At the r2SCAN level, C on Si's site next to Mg on Si's site in 4H-SiC [P63mc] (4H polytype, charge -2, on the Si site with 4 C at 1.88 to 1.89 Å) (remark: such values missed their lab check) shows an initial-state C 1s core-level binding energy shift relative to the pristine crystal for an atom 1.1 Å from the defect center of -1.27 eV, an initial-state C 1s core-level binding energy shift relative to the pristine crystal for an atom 1.5 Å from the defect center of 2.65 eV, an initial-state contribution to the C 1s XPS binding-energy shift from the pristine crystal, averaged over 2 atoms 2.3 Å from the defect centre of 0.04 eV, an initial-state contribution to the Si 2p XPS binding-energy shift from the pristine crystal, averaged over 3 atoms 2.6 Å from the defect centre of -0.92 eV, an initial-state C 1s ΔBE referenced to the defect-free host (1 atom, distance to defect center 2.6 Å, algebraic minimum over 2 nonequivalent sites at that distance) of -2.03 eV and an initial-state chemical shift of the carbon 1s binding energy, referenced to the perfect lattice, for the atom with the higher value of 2 distinct kinds lying 2.6 Å from the centre of the defect of -1.92 eV.